alpha-SnO, oxygen divacancy (v(O)–v(O)), charge +2, atom: Sn with 2 O at 2.18 to 2.20 Å, 2.1 Å from the defect; HSE06 ΔSCF on r²SCAN geometries (remark: such values missed their lab check, which had only other elements); Sn 3d core-level shift relative to the perfect crystal: -0.27 eV
F adsorbed on clean Si(100)-p(2×2) with tilted dimers, 5.1 atoms/nm², reaction HF(g) → F(surface) + 1/2 H2(g), 1.18 nm² cell; r²SCAN+rVV10 (remark: this method missed its lab check on metals); avg. reaction energy, zero to current coverage: -2.06 eV
MoF6 adsorbate on (2×1)-reconstructed diamond(100) terminated by one H per surface dimer atom, coverage 0.99 per nm², intact; RPBE-D3//r²SCAN+rVV10 (remark: not checked against measurements; the gap nearly closes, so it's sensitive to the cell and method); adsorbate binding energy Eb (more negative = stronger binding): -0.56 eV
solid Ga(C7H13N2)(Me)2 (C7H13N2 has SMILES CN=C(C)C=C(C)[N-]C), molecular crystal, space group Pmmn, 2 formula units per primitive cell, hypothetical packing copied from the Al analogue; r²SCAN+rVV10//rev-vdW-DF2 (remark: the same calculation in rev-vdW-DF2 missed its lab check on differences between like compounds; melting and decomposition are ignored); log₁₀(P_sat/Pa) at 25 °C: -1.5; log₁₀(P_sat/Pa) at 75 °C: 1.0; log₁₀(P_sat/Pa) at 125 °C: 2.9; sublimation temperature T_sub at a vapour pressure of 1 mmHg: 375 K
isolated slab with 6 metal-atom layers built from bulk P21/c ZrO2 in the (010) orientation, with 1 × (O replaced by 2 F) on each face per 27 Å² cell; one-shot HSE06 on r²SCAN+rVV10 orbitals and geometries (remark: this method missed its lab check; the k-mesh can miss a band edge); ionisation energy I from bulk Ev (mean of top and bottom faces): 8.98 eV
dissociation of adsorbed SiHCl to adsorbed SiCl and H on Sc/Si-terminated ScSi(010) (unit cell with c < a < b); RPBE//rev-vdW-DF2 (remark: not checked against measurements; a bond is so stretched that an adsorbate may be little more than its pieces); ΔEr (each adsorbed species calculated separately): -0.48 eV
CH3O adlayer on the Al/Rh-terminated RhAl(110) surface, 1.01 nm² cell; r²SCAN+rVV10//rev-vdW-DF2 (remark: not checked against measurements); average formation energy per adsorbate at a coverage of 1.0 nm⁻², relative to gas-phase CH4, H2O and H2: 0.30 eV; average formation energy per adsorbate at a coverage of 2.0 nm⁻², relative to gas-phase CH4, H2O and H2: 0.27 eV; average formation energy per adsorbate at a coverage of 4.0 nm⁻², relative to gas-phase CH4, H2O and H2: 0.26 eV; average formation energy per adsorbate at a coverage of 5.9 nm⁻², relative to gas-phase CH4, H2O and H2: 0.34 eV; average formation energy per adsorbate at a coverage of 6.9 nm⁻², relative to gas-phase CH4, H2O and H2: 0.39 eV
the reaction cyclo[C(CH(CH2)2)CHCC(CH3)(O)CHCH]* + O* → cyclo[C(CH(CH2)2)CCHC(CH3)(O)CCH]* + OH* on Ru(10-15); rev-vdW-DF2 (remark: this method missed its lab check); ETS − EIS, with the reactants adsorbed separately as the initial state: 1.42 eV
diamond-cubic Ge, substitutional Cu atom, net spin 2 μB at charge -1 and 1 μB at charge -2; HISS (remark: the spin is unsure; such values missed their lab check); Eem for electron capture at q = -1 (vertical, if radiative): 0.49 eV; vertical photoionization energy for electron emission from charge state -2: 0.67 eV; vertical photoluminescence energy for hole capture at charge -2: 0.39 eV; E_opt (vertical), hole photoionization to the valence band from charge -1: 0.57 eV
amorphous SiO2 with 4.1 Si-CH3 per nm², Zr atom (in a molecule with no bond to the surface; bonded to 4 N) of intact adsorbed Zr(NEtMe)4, coverage 0.69 per nm²; r²SCAN+rVV10 (remark: one small patch, and a learned potential made the glass); Zr-N bond length (min): 2.05 Å; maximum Zr–N bond length: 2.08 Å; height z (z = 0 at the top heavy atom of the adsorbate-free surface): 2.1 Å
dimerized Si0.5Ge0.5(100)-(2×1) with all dimer atoms singly capped by hydrogen, etch step (*Si)SiF3 + HF(g) + H2O(g) → *SiH + H2O(g) + SiF4(g) (HF breaking the last Si-Si back bond, with H2O as the proton's relay; once the site has reacted with 2 HF), at the Si that starts bonded to F at 1.58, F at 1.59, F at 1.59 and Si at 2.33 Å, whose 2.33 Å bond breaks, 1.22 nm² cell; RPBE//r²SCAN+rVV10 (remark: r2SCAN+rVV10 missed its lab check on barriers; a higher saddle may lie on the way; one random arrangement of the alloy; the saddle covers only a later part of the step); activation energy from the adsorbed state: 1.95 eV; ΔE‡ measured from the separated reactants: 1.62 eV
a Ge dangling bond (backed by three Ge) with added F near the interface of Al2O3 on Ge(001), 0.5 Å into the Ge from interface 2, the lower (001) face of Ge against Al2O3; r²SCAN (remark: one site in one model; the site was built around H, so may be tight; a lower structure may be missing; the defect moves or rebonds away from this site; not checked against measurements); binding energy Eb (> 0 if bound) with respect to the F interstitial 7.1 Å deep in Ge, for EF at the Ge VBM: 1.75 eV; binding energy Eb vs. F_i located 7.1 Å into the Ge (EF at mid-gap of Ge, positive = bound): 1.49 eV; F binding energy referenced to an interstitial site 7.1 Å inside the Ge (Fermi energy at the CBM of Ge, positive if favorable): 1.23 eV
Zn-doped wurtzite GaN with 18.8% cation substitution and compensating N vacancies on 6.25% of N sites, stress-free, one quasi-random Ga39Zn9N45 cell; r²SCAN+rVV10 (remark: not checked against measurements); static dielectric constant in the c-plane, strain-clamped: 9.75; static dielectric constant along c at fixed strain: 10.95
gas-phase ion-pair formation e⁻ + Hmmp → (CH3)2COH⁺ + CH2OMe⁻ (rearranged) + e⁻, parent molecule: 1-methoxy-2-methyl-2-propanol; CCSD(T)//ωB97X-D3(BJ) (remark: not checked against measurements); 0 K thermochemical limit for the reaction: 7.97 eV
amorphous multicomponent oxide with In, Ga and Zn cations in a mole ratio of 10:1:1, O atom (neighbours In at 2.07 Å (which has 5 O), In at 2.12 Å (5 O), In at 2.16 Å (5 O); 2.6 Å from the defect) at an O vacancy (charge +2; the missing O was bonded to 3 In and 1 Zn; nearest metals Zn at 2.3 Å, In at 2.3 Å, In at 2.4 Å, In at 2.7 Å and Zn at 3.1 Å), 1 eV broadening, energy scale calibrated to ZnO's measured peak; r²SCAN with a full core hole (remark: such values missed their lab check; a learned potential made the glass); onset energy of the oxygen K-edge NEXAFS spectrum at the 0.25 Mb level: 530.65 eV; center of mass of the O K-edge XAS spectrum between 528 and 548 eV: 538.50 eV; location of the 1st of 2 maxima in the O K-edge absorption cross-section: 532.3 eV; hν at the 2nd of 2 O K-edge absorption maxima: 539.4 eV
F* on Mo(110) with 8.0 pre-adsorbed N* per nm², 1.12 nm² cell; RPBE//rev-vdW-DF2 (remark: the same calculation in rev-vdW-DF2 missed its lab check on clean surfaces); adsorption energy ΔE_ads (exothermic negative): -4.00 eV; adsorption energy relative to that on the clean surface (positive = destabilized): 0.61 eV
low-density non-crystalline InGaZnO4 (mass density 5.24 g/cm³), O atom (bonded to 1 In and 2 Zn at 1.90 to 2.01 Å), defect-free, quenched sample 6; HSE06 on r²SCAN geometries (remark: such values missed their lab check; a learned potential made the glass); ¹⁷O quadrupole coupling constant (C_Q): 6.00 MHz
3C-SiC, substitutional Re impurity at the Si site; r²SCAN with HSE06 band edges; lowest charge state that is stable: 0.00 e
complexation of aqueous [Ge(H2PO4)(OH)3(H2O)] by H3PO4 to form [Ge(H2PO4)2(OH)2(H2O)] with loss of H2O, ligand, in any protonation state: phosphate; LC-ωPBE-D3(BJ)/SMD//B3LYP-D4 with no outer waters (remark: not checked against measurements, and ωB97M-V/SMD's mean absolute error on binding constants is 8.1 log units); decimal logarithm of the equilibrium constant K at 25 °C: 1.1
amorphous In2O3, In atom (bonded to 6 O at 2.13 to 2.29 Å), defect-free, quenched sample 3; HSE06 on r²SCAN geometries (remark: such values missed their lab check, which had only other elements; a learned potential made the glass); C_Q (e²qQ/h) of ¹¹⁵In: 173 MHz
wurtzite ZnO (P6_3mc, hexagonal), zinc–oxygen divacancy (v(Zn)–v(O)), charge 0; r²SCAN (remark: such values missed their lab check); initial-state O 1s core-level binding-energy shift relative to the perfect crystal, averaged over 2 atoms 2.6 Å from the defect center: -1.21 eV; initial-state chemical shift of the oxygen 1s binding energy for one atom 2.7 Å from the centre of the defect, referenced to the perfect lattice: -1.19 eV; initial-state chemical shift of the oxygen 1s binding energy for one atom 3.8 Å from the centre of the defect, referenced to the perfect lattice: 0.39 eV; initial-state chemical shift of the oxygen 1s binding energy for one atom 4.1 Å from the centre of the defect, referenced to the perfect lattice: 0.44 eV
transition state of the gas-phase abstraction Ni(tmeda)Cl2 + OH → Ni(CH3N(CH3)CH2CHN(CH3)CH3)Cl2 + H2O, doublet path; tmeda: tetramethylethylenediamine; ωB97X-D3(BJ) (remark: spin-contaminated); breaking carbon–hydrogen bond distance: 1.24 Å; Mayer bond order for the C-H bond being cleaved: 0.65; d(O–H) of the forming bond: 1.41 Å; Mayer bond order (MBO) of the O–H bond being formed: 0.32
wurtzite AlN (P63mc), Si on N's site, net spin 1 μB at charge 0 and 0 μB at charge -1; HISS (remark: such values missed their lab check); Eem for electron capture at q = 0 (vertical, if radiative): 2.45 eV; vertical photoionization energy for electron emission from charge state -1: 3.94 eV; vertical photoluminescence energy for hole capture at charge -1: 2.68 eV; E_opt (vertical), hole photoionization to the valence band from charge 0: 4.17 eV
α-Al2O3 (R-3c), Pd on Al's site, net spin 1 μB at charge -2 and 0 μB at charge -3; DD-r²SCAN (remark: such values missed their lab check); emission FWHM at 0 K for hole capture in charge state -3: 0.57 eV
monoclinic HfO2 (P2_1/c, monoclinic), vacancy–Sn complex (v(O)–Sn(Hf)), on the O site with 3 Hf neighbours at a mean 2.08 Å, net spin 1 μB at charge -1 and 0 μB at charge -2; HISS (remark: such values missed their lab check); Franck–Condon relaxation energy in charge state -1 after a vertical transition from charge state -2: 0.82 eV; electron–phonon coupling strength (Huang–Rhys factor) in charge state -1, from the geometry of charge state -2: 21; effective vibrational energy ħΩ of the charge -1 state along the -1/-2 configuration coordinate: 32 meV; Franck–Condon relaxation energy in charge state -2 after a vertical transition from charge state -1: 0.78 eV; electron–phonon coupling strength (Huang–Rhys factor) in charge state -2, from the geometry of charge state -1: 20; effective vibrational energy ħΩ of the charge -2 state along the -1/-2 configuration coordinate: 30 meV
clean W(110) surface, reaction HfCp(NMe2)3 → C11H22HfN3* + H* (by C-H scission; HfCp(NMe2)3 = (cyclopentadienyl)tris(dimethylamido)hafnium) at a full inhibitor layer of pyridine (bound by pyridine → C5H4N* + ½ H2; 4.7 per nm²), 1.48 nm² cell, gas at 10 Pa; transition-state theory on rev-vdW-DF2//r²SCAN+rVV10 (remark: not checked against measurements; a product has no bond to the surface, and might desorb; assumes that the H is carried off; with estimated vibrations); base-10 logarithm of the per-site net rate in s⁻¹ at 150 °C, assuming no competing reactions: -34.9; base-10 logarithm of the per-site net rate in s⁻¹ at 250 °C, assuming no competing reactions: -29.6; base-10 logarithm of the per-site net rate in s⁻¹ at 350 °C, assuming no competing reactions: -26.0
ReOF4 → ReOF3 + F (gas phase); r²SCAN-D4//ωB97X-D3(BJ) (remark: not checked against measurements); ΔE_diss(0 K): 4.96 eV
polar orthorhombic (Pca21) Hf0.5Zr0.5O2 with Ga on 6.25% of the cation sites and Ta on 6.25% of the cation sites, stress-free, one quasi-random Hf14Zr14Ga2Ta2O64 cell; r²SCAN+rVV10 (remark: not checked against measurements); average high-frequency dielectric constant ε∞: 4.92
gas-phase reaction Ti(N(CH3)2)4 + cyclo[CH2SiH2CH2SiH2] → Ti(CH2SiH2CH2SiH2N(CH3)2)(N(CH3)2)3, second reactant: a molecular model of a carbosilane ring of two Si; surface modeled: a low-k organosilicate; transition-state theory with Eckart tunneling on ωB97M-V//ωB97X-D3(BJ) (remark: not checked against measurements; another of the model's groups binds in the highest saddle, which may lie too low); log10(k∞/cm³ molecule⁻¹ s⁻¹) at 100 °C: -27.2; log10(k∞/cm³ molecule⁻¹ s⁻¹) at 200 °C: -25.0; log10(k∞/cm³ molecule⁻¹ s⁻¹) at 300 °C: -23.6; log10(k∞/cm³ molecule⁻¹ s⁻¹) at 400 °C: -22.5
amorphous Si3N4 with 4.3×10¹⁴ cm⁻² NH2 and 4.3×10¹⁴ cm⁻² NH, tetrakis(tert-butoxo)hafnium adsorbed on a full inhibitor layer of acetic acid (bound by AcOH + NH2* → C2H3O2* + NH3; 4.3 per nm²), less one molecule per cell,, 1.16 nm² cell; transition-state theory on HSE06-D3(BJ)//r²SCAN+rVV10 (remark: not checked against measurements; crowded by its periodic images; one patch of a glass that a learned potential made; the slab has a lower form; with estimated vibrations); log10 of the rate constant for non-dissociative desorption in s⁻¹ at 150 °C: 10.8
isolated slab with 2 metal-atom layers built from bulk P21/c Hf0.5Zr0.5O2 in the (111) orientation, Hf and Zr in alternate planes, with 4 × (O replaced by 2 F) on each face per 49 Å² cell; r²SCAN+rVV10 (remark: not checked against measurements; it may have no barrier to the lower form; only metastable); mean nearest-neighbor cation–anion distance in cation layer 1 from the face with higher E_vac: 2.082 Å; mean nearest-neighbor cation–anion distance in cation layer 2 from the face with higher E_vac: 2.082 Å
gas-phase ligand-exchange reaction MoCl4 + AlH(CH3)2 → MoHCl3 + Al(CH3)2Cl; r²SCAN-D4//ωB97X-D3(BJ) (remark: not checked against measurements); ΔH of reaction at 298 K: -62.4 kJ mol⁻¹